Calculated properties

Ba2LiAgP2 in C2/m / SCAN0 (remark: doubtful: it includes the strain energy of another functional's geometry) / E_mix (ref. BaAgP and BaLiP, both P63/mmc) -1.893 meV per atom